DFT results

When Au incorporated on the Pd sublattice in intermetallic Ba$_4$PdAg$_3$ [No. 25] (substitution level 1/4) is calculated with rev-vdW-DF2, the density of states within about 0.4 eV of the Fermi level is 0.677 states/eV per atom. We ran HSE on neutral antisite Pt on the Cu sublattice in L13 CuPt$_3$ (32 atoms per supercell) and found that its density of states within about 0.4 eV of the Fermi level is 0.691 states/eV per atom. We ran BLYP on intermetallic V$_6$RhCu [No. 200] and found that its density of states within about 0.4 eV of the Fermi level is 1.116 states/eV per atom. When 4Ha-TaSe$_2$ is calculated with LDA, the density of states within about 0.4 eV of the Fermi level is 0.664 states/eV per atom. When intermetallic V$_6$Cr$_7$ [No. 166] is calculated with GGA-PBEsol, the density of states within about 0.4 eV of the Fermi level is 1.071 states/eV per atom. We ran vdW-DF-cx on Ta2Se [P4/nmm] and found that its density of states within about 0.4 eV of the Fermi level is 0.600 states/eV per atom. We ran optB88-vdW on neutral antisite Mg on the Ge sublattice in magnesium ruthenium germanide (MgRu$_2$Ge$_2$) [No. 127] (30 atoms per supercell) and found that its density of states within about 0.4 eV of the Fermi level is 0.404 states/eV per atom. We ran GGA-PBEsol on V5GaB2 [I4/mcm] and found that its density of states within about 0.4 eV of the Fermi level is 0.618 states/eV per atom.